Computed values

According to TM, Ti2Ru3Ga [P-3m1] has a DOS near EF (about ±0.4 eV) of 0.580 states/eV per atom.

At the r²SCAN+SOC level, the (001) orthorhombic ScGe₃ surface [Cmcm, orthorhombic] (9.5 Å thick) shows a DOS near EF (about ±0.2 eV) of 0.458 states/eV per atom.

According to hybrid DFT (HSE06), a slab cut parallel to the (001) plane of PdIn (thickness of about 10 Å, with substitution of the outermost In by Al) has a work function of 4.5 eV.

At the hybrid DFT (HSE06) level, the (100) monoclinic AlB₂P₂As surface [C2, monoclinic] (15.4 Å thick) shows a γ_surf of 1.3 J/m².